First-principles data

Compound	Symmetry	Functional	Remark	Result
KCuS	Cmcm	DFT-PBEsol	doubtful	direction-averaged hole mass m_h (harmonic mean) 1.127 mₑ
tetragonal Ba4SSe3	P4/mmm	DFT-r2SCAN	-	direction-averaged hole mass m_h (harmonic mean) 0.564 mₑ; G_Hill 23.57 GPa; Hill Young's modulus E_H 59.12 GPa; elastic constant C11 69.63 GPa; elastic constant C12 35.68 GPa
monoclinic HgCdSr4As4	Cm	DFT-PBEsol	doubtful: the gap is so narrow that the bands may be inverted	direction-averaged hole mass m_h (harmonic mean) 0.161 mₑ
ScAlO3	R-3	SCAN	doubtful	direction-averaged hole mass m_h (harmonic mean) 2.018 mₑ
NaIn3As2Te2	P-4m2	TASK	doubtful	direction-averaged hole mass m_h (harmonic mean) 0.466 mₑ
tetragonal Ca2RbCsP2	P4mm	MS0	-	direction-averaged hole mass m_h (harmonic mean) 1.020 mₑ
rhombohedral GaLuB2O6	R-3	DFT (LDA)	-	direction-averaged hole mass m_h (harmonic mean) 1.786 mₑ; G_Hill 88.87 GPa; Hill Young's modulus E_H 232.3 GPa; max. Γ phonon freq. (computed cell) 1259 cm-1; excess enthalpy over a mechanical mixture of R-3c LuBO3 and R-3c GaBO3 -1.169 meV per atom; Poisson's ratio (Voigt–Reuss–Hill average) 0.307
monoclinic Al4GaInN3P3	Cm	DFT-r2SCAN	-	direction-averaged hole mass m_h (harmonic mean) 0.477 mₑ; max. Γ phonon freq. (computed cell) 702.5 cm-1; excess enthalpy over a mechanical mixture of Cm Ga2Al4N3P3 and Cm In2Al4N3P3 -3.425 meV per atom
tetragonal PbCs2Cl2At2	I4/mmm	BEEF-vdW	-	direction-averaged hole mass m_h (harmonic mean) 1.604 mₑ; G_Hill 5.37 GPa; Hill Young's modulus E_H 14.02 GPa; elastic constant C11 29.54 GPa; elastic constant C12 8.02 GPa
Na2YCuI5Br	P1	r2SCAN+D3(BJ)-ATM	doubtful	direction-averaged hole mass m_h (harmonic mean) 1.281 mₑ
rhombohedral LaLuN2	R-3m	MS0	-	direction-averaged hole mass m_h (harmonic mean) 0.444 mₑ
Zn2HgAsI3	Pm	BEEF-vdW	-	direction-averaged hole mass m_h (harmonic mean) 0.293 mₑ
orthorhombic ZnHgBe2Te4	Pmm2	N12	doubtful	direction-averaged hole mass m_h (harmonic mean) 0.244 mₑ
Cd4Zn4S5Se3	P3m1	DFT-r2SCAN	-	direction-averaged hole mass m_h (harmonic mean) 0.427 mₑ
tetragonal CuAgBa2Te2F2	P-4m2	mTASK	-	direction-averaged hole mass m_h (harmonic mean) 0.713 mₑ
monoclinic GaLaSe2	Pm	mBEEF	-	direction-averaged hole mass m_h (harmonic mean) 0.346 mₑ
triclinic PbIn2CaIBr5	P1	DFT-HSE06	-	direction-averaged hole mass m_h (harmonic mean) 2.709 mₑ; G_Hill 5.61 GPa; Hill Young's modulus E_H 15.07 GPa; max. Γ phonon freq. (computed cell) 177.8 cm-1; excess enthalpy over a mechanical mixture of R3 CaIn2PbBr6 and R3 CaIn2PbI6 1.646 meV per atom; Poisson's ratio (Voigt–Reuss–Hill average) 0.343
tetragonal NbGaPb2O6	I4/m	DFT-PBEsol	doubtful	direction-averaged hole mass m_h (harmonic mean) 0.488 mₑ
monoclinic Sr9PN5	Cm	BLYP	doubtful	direction-averaged hole mass m_h (harmonic mean) 1.245 mₑ
monoclinic ZnCd2Mg2S5	Cm	r2SCAN+D3(BJ)-ATM	-	direction-averaged hole mass m_h (harmonic mean) 0.563 mₑ
cubic Ca3GeO5	P-43m	r2SCAN+D3(BJ)-ATM	-	direction-averaged hole mass m_h (harmonic mean) 2.121 mₑ
tetragonal In2AgLiS4	I-4	DFT-r2SCAN	-	direction-averaged hole mass m_h (harmonic mean) 0.562 mₑ
monoclinic GaAlAg2Se2Te2	C2	r2SCAN+D3(BJ)-ATM	-	direction-averaged hole mass m_h (harmonic mean) 0.365 mₑ
orthorhombic Ge2Sn2S3Te	Amm2	r2SCAN+rVV10	-	direction-averaged hole mass m_h (harmonic mean) 0.312 mₑ
triclinic ZnMg5S2Se2Te2	P1	DFT-r2SCAN	-	direction-averaged hole mass m_h (harmonic mean) 0.689 mₑ; max. Γ phonon freq. (computed cell) 336.7 cm-1; excess enthalpy over a mechanical mixture of Cm Zn3SSeTe and Cm Mg3SSeTe 15.76 meV per atom
BeZnS2	Pmn21	OFR2	doubtful	direction-averaged hole mass m_h (harmonic mean) 0.741 mₑ
Ba2Te2SeS	P1	optB88-vdW	doubtful: the k-mesh, or the interpolation on it, may be too coarse	direction-averaged hole mass m_h (harmonic mean) 1.284 mₑ; excess enthalpy over a mechanical mixture of P1 Ba2Se3S and P1 Ba2Te3S -3.282 meV per atom
orthorhombic Mg3HgTe2Se2	Cmm2	MS0	doubtful	direction-averaged hole mass m_h (harmonic mean) 0.338 mₑ
monoclinic Pt2ZrS6	C2/m	DFT (LDA)	doubtful	direction-averaged hole mass m_h (harmonic mean) 1.457 mₑ
rhombohedral InRb2CsCl6	R3	DFT-PBEsol	doubtful	direction-averaged hole mass m_h (harmonic mean) 6.413 mₑ
monoclinic NbAg2LiSe2S2	P2	DFT-PBEsol	doubtful	direction-averaged hole mass m_h (harmonic mean) 0.756 mₑ
rhombohedral Bi2LuNaO6	R3	r2SCAN+D3(BJ)-ATM	-	direction-averaged hole mass m_h (harmonic mean) 1.631 mₑ